## OH-terminated α-cristobalite SiO$_2$(101) with 4.9 single Si-OH groups per nm², gain peak (mostly the antisymmetric C-H stretch of CH3 bonded to Si; the lower in wavenumber of 2 such) in the infrared difference spectrum (after less before, reacting groups only, field normal to the surface, 20 cm-1 line width) of the step O-H* + SiMe3Cl → O-SiMe2Cl* + CH4, cell covering 1.6 square nanometres
r²SCAN+rVV10 results
remark: not checked against measurements; the product may have lower forms
IR intensity gained per cell (single-line equivalent at equal height): 2.1 km/mol